Computed values

| Formula | Space group | Functional | Remark | Highest zone-center phonon [cm-1] |
|---|---|---|---|---|
| magnesium rhodium aluminum silicide (Mg3RhAl3Si2) | P-62m | PBEsol | without LO-TO splitting | 332 |